Compound & Space group & Case & Functional & Density of states within about 0.2 eV of the Fermi energy [states/eV per atom] \\
\hline
ordered PdGe$_{0.5}$Si$_{0.5}$ & P2$_{1}$/m, No. 11 & +2.4% biaxial strain parallel to (001), zero out-of-plane strain & optB88-vdW & 0.255 \\
Pt$_{2}$PdNiSi$_{4}$ & Pm, No. 6 & ε$_{biax}$ = -0.75% in the (001) plane & PW91 & 0.269 \\